1. InBP₂ (No. 122): r2SCAN+rVV10 average volume per atom 17.3 Å³ per atom
2. CuAu-ordered Ga₀.₅Al₀.₅N (No. 115): DFT (r2SCAN) average volume per atom 10.9 Å³ per atom
3. RbBiF₄ (No. 62): DFT (r2SCAN) average volume per atom 16.0 Å³ per atom
4. CaIr₆Si₄ (No. 187): DFT (r2SCAN) average volume per atom 14.7 Å³ per atom
5. PrMoN₃ (No. 80): DFT (r2SCAN) average volume per atom 14.7 Å³ per atom
6. Y₃Se₄ (No. 65): r2SCAN+rVV10 average volume per atom 26.6 Å³ per atom
7. K₂MnV₂O₇ (No. 113): r2SCAN+U average volume per atom 17.1 Å³ per atom
8. In₂Ga₃O₇ (No. 166): DFT (r2SCAN) average volume per atom 12.3 Å³ per atom
9. Mg₆Cu₂Zn (No. 71): DFT (r2SCAN) average volume per atom 18.6 Å³ per atom
10. SrYZr₂N₄ (No. 166): DFT (r2SCAN) average volume per atom 13.8 Å³ per atom
11. ordered Ta₀.₅Nb₀.₅C (No. 194): DFT (r2SCAN) average volume per atom 11.2 Å³ per atom
12. LiTaSe₂ (No. 160): r2SCAN+rVV10 average volume per atom 17.8 Å³ per atom
13. CsPt₉CuSiAs₂ (No. 38): DFT (r2SCAN) average volume per atom 18.3 Å³ per atom
14. SrCu2As2 (I4/mmm): DFT (r2SCAN) average volume per atom 19.0 Å³ per atom
15. BaSr₆PbBe₄Ti₇O₂₆ (No. 8): DFT (r2SCAN) average volume per atom 11.6 Å³ per atom
16. Ni₃Mo₅Si₆N₁₂F₁₂ (No. 6): r2SCAN+rVV10 average volume per atom 11.0 Å³ per atom